rev-vdW-DF2 predicts that GeSi7 [R3] has a calculated bandgap of 0.00 eV. DFT (r2SCAN) gives NbS$_{8}$W$_{3}$ [P-6m2, no. 187] (-1% uniaxial strain along [0001]) a density of states within about 0.4 eV of the Fermi energy of 0.181 states/eV per atom. PET-MAD-S 1.6 (machine-learned potential) gives diamond cubic elemental silicon (remark: without LO-TO splitting) a highest Γ-point phonon frequency of 510 cm^-1. When it is measured, the highest zone-centre phonon is 523 cm⁻¹ (298 K, Raman scattering). DFT-PBEsol predicts that CoNiCu [I4mm] (+2% biaxial strain in the (100) plane) has a calculated bandgap of 0.00 eV.